Simulation summary

With PBEsol on rescaled r2SCAN geometries, we obtain for (111) cleavage with In replacing Ir atoms at the fracture plane in Ir in No. 225 (3.91 In atoms/nm² (1 per 4 primitive surface cells), charge-neutral supercell, cleaved between atomic layers 2.22 Å apart) (remark: not checked against measurements) a rigid ΔW_sep per In atom (doped minus pure crystal) of -0.95 eV, a peak cohesive stress in unrelaxed cleavage, approximated by the stress at r2SCAN's peak-stress opening of 38.8 GPa and a relative shift of the maximum traction from the pure-crystal value, estimated at the opening of maximum traction in r2SCAN of -13.3 %. With RPBE on rescaled r2SCAN geometries, we obtain for (0001) cleavage with In replacing Ru atoms at the fracture plane in Ru in No. 194 (3.95 In atoms/nm² (1 per 4 primitive surface cells), charge-neutral supercell, cleaved between atomic layers 2.13 Å apart) (remark: not checked against measurements; may be of another magnetic state) a rigid ΔW_sep per In atom (doped minus pure crystal) of -1.68 eV, a peak cohesive stress in unrelaxed cleavage, approximated by the stress at r2SCAN's peak-stress opening of 28.5 GPa and a relative shift of the maximum traction from the pure-crystal value, estimated at the opening of maximum traction in r2SCAN of -18.3 %.